Computed values

DD-r²SCAN run on 4H-SiC, Ga_Si–P_C, lowest-energy configuration for each charge state (remark: not checked against measurements) finished: P_min (q = 0), lowest principal value of the elastic dipole tensor P_ij (P > 0 for expansion) = 20.9 eV, median of the three elastic dipole tensor eigenvalues for the defect with charge 0 (positive when the crystal tends to expand) = 23.5 eV, largest eigenvalue of the defect force-dipole tensor at charge 0 (positive when the defect expands the lattice) = 23.5 eV